Computed values

rutile-type SiO2, (100) slab, 4.2 Å thick / PBE / ionization potential 9.14 eV; vs experiment: SiO2 (amorphous): ionisation energy = 9.4 eV
InGa5S6, 2D slab / PW91 (remark: doubtful) / ionization potential 6.37 eV